Calculated properties

TiSi (space group Pnma), P trapped at a vacancy of Si; r2SCAN+rVV10 on rescaled r2SCAN geometries (remark: not checked against measurements); log10 of the vacancy-to-host-atom ratio at which half of the phosphorus is trapped at 100 °C -88.1; log10 of the vacancy-to-host-atom ratio at which half of the phosphorus is trapped at 400 °C -49.0; log10 of the vacancy-to-host-atom ratio at which half of the phosphorus is trapped at 800 °C -30.9
cubic Pd (space group Fm3̄m, cubic), P–vacancy complex; r2SCAN (remark: not checked against measurements; run without spin, though r2SCAN would give the crystal moments); log10 of the vacancy-to-host-atom ratio at which half of the phosphorus is trapped at 100 °C -14.5; log10 of the vacancy-to-host-atom ratio at which half of the phosphorus is trapped at 400 °C -8.9; log10 of the vacancy-to-host-atom ratio at which half of the phosphorus is trapped at 800 °C -6.3